Simulation summary

ordered KI₁.₅Br₀.₅ in C2/m
functional: PBEsol
remark: doubtful: the cell and its end members may not have kept one structure
mixing enthalpy with respect to C2/m KBr₂ and C2/m KI₂: 48.27 meV per atom